compound  case  functional  remark  C 1s binding energy (referenced to the vacuum level of the adsorbate-free surface, calibrated to one measured line) [eV]
(101) face of alpha-cristobalite (SiO2) bearing 4.9 silicon-bonded CH3 groups per square nanometer  C atom (in CHF2; bonded to H and 2 F, and to C of the surface) of reacted CF2 (turned into CHF2 (with H from the slab, on C)), coverage 0.61 per nm²  r2SCAN ΔSCF on r2SCAN+rVV10 geometries  its lab check passed, but had no case like this; other products may be lower  294.59